Within DFT (r2SCAN), the Pd_Pt defect (site 1 of 2) in Pt3Nb (space group I4/mmm) (doped with 6.67% palladium) is found to have an electronic density of states near the Fermi level (within about 0.4 eV) of 0.498 states/eV per atom.
Within DFT (PBEsol), the Ni_Cr defect in A15 RhCr3 (space group Pm-3n) (1/24 substitution) is found to have an electronic density of states near the Fermi level (within about 0.4 eV) of 1.333 states/eV per atom.
GaAl3N3P (space group Pm) was studied in PBE0, where its computed maximum gap around the Fermi energy equals 1.977 eV and its computed energy gap between occupied and unoccupied states equals 1.977 eV.
Within DFT (r2SCAN), the V_Ag⁰ defect in Al7Ag2La2Sr (space group C2/m) (36-atom supercell) is found to have an electronic density of states near the Fermi level (within about 0.4 eV) of 0.437 states/eV per atom.
A (110)-oriented surface of NiFe3Mn (space group I4mm) (3.9 Å slab) was studied in hybrid DFT (HSE06) (remark: doubtful: it includes the strain energy of another functional's geometry), where its surface energy equals 1.83 J m-2.
Within DFT (LDA), a (110)-oriented surface of ordered Hg0.5Zn0.5Te (space group I-42d) (6.7 Å slab) (remark: doubtful: it includes the strain energy of another functional's geometry) is found to have a surface energy of 0.34 J m-2.
Within DFT (PBEsol), Al6As5Se (space group C2/m) is found to have a compression modulus of 88 GPa.
Within MS1, a (001)-oriented surface of GaPt2Si (space group P21/m) (6.2 Å slab) (remark: doubtful: it includes the strain energy of another functional's geometry) is found to have a surface energy of 1.35 J m-2.
A neutral In vacancy (site 2 of 3) in Pd6CuIn5 (space group C2/m) (24-atom cell) was studied in HISS, where its electronic density of states near the Fermi level (within about 0.4 eV) equals 0.273 states/eV per atom.
Within hybrid DFT (HSE06), CuV6P (space group P3) is found to have an electronic density of states near the Fermi level (within about 0.4 eV) of 0.747 states/eV per atom.
A film with its surfaces parallel to the (100) planes of AuTi (t ≈ 14 Å, outermost Au atoms replaced with Pt) was studied in DFT (r2SCAN) (remark: doubtful), where its work function φ equals 4.20 eV.
Within DFT (PBEsol), Pd5CuIn4 (space group P4/mmm) is found to have a lowest Γ-point phonon frequency excluding acoustic modes (imaginary reported as negative) of 47.88 cm⁻¹.
Within r2SCAN+SOC, InPdBa (space group C2/m) is found to have an electronic density of states near the Fermi level (within about 0.2 eV) of 0.625 states/eV per atom.
Nb4Sr4BaO15 (space group P3m1) was studied in hybrid DFT (HSE06) (remark: doubtful: the cell and its end members may not have kept one structure), where its energy relative to the composition-weighted average of Ba5Nb4O15 and Sr5Nb4O15 in their P-3m1 forms equals -2.171 meV atom⁻¹.
Within r2SCAN+D3(BJ)-ATM, the V_Ga⁰ defect (5-fold site) in Ga3RhSr (space group I4mm) (25-atom supercell) is found to have an electronic density of states near the Fermi level (within about 0.4 eV) of 0.498 states/eV per atom.
Within vdW-DF-C09, a (10-10)-oriented surface of CuRh3 (space group R-3m) (7.7 Å slab) (remark: doubtful: it includes the strain energy of another functional's geometry) is found to have a surface energy of 2.93 J m-2.
Within HSE12s, a (001)-oriented surface of Nb2Ti3C2N3 (space group I4/mmm) (10.8 Å slab) (remark: doubtful) is found to have a work function φ of 3.88 eV.
Within OFR2, TaWMo2Se8 (space group Cm) is found to have an electronic density of states near the Fermi level (within about 0.4 eV) of 0.321 states/eV per atom.
Within DFT (r2SCAN), AlInGa2As4 (space group P-42m) is found to have a highest zone-center phonon frequency of the computed cell of 352.2 cm⁻¹ and an energy relative to the composition-weighted average of AlGa3As4 and AlIn3As4 in their P-43m forms of 14.52 meV atom⁻¹.
A (010)-oriented surface of CuNiLaCa (space group Amm2) (3.9 Å slab) was studied in SevenNet-l3i5 (machine-learned potential), where its surface energy equals 0.68 J m-2.
Within hybrid DFT (HSE06), Al3Ag2Ca2 (space group C2/m) is found to have an electronic density of states near the Fermi level (within about 0.4 eV) of 0.388 states/eV per atom.
Within DFT (LDA), a (001)-oriented surface of Au6Pd2Cr (space group C2/m) (12.1 Å slab) (remark: not the ground state) is found to have a net magnetization of 0.43 Bohr magnetons per atom.
The Cr_Mo defect in Mo2CaO4 (space group Imma) (1/8 substitution) was studied in DFT (PBEsol), where its ΔE_sub equals -1.18 eV.
Within hybrid DFT (HSE06), a (11-20)-oriented surface of Ga2Zn2YSr (space group P-3m1) (6.7 Å slab) is found to have a computed energy gap of 0.00 eV.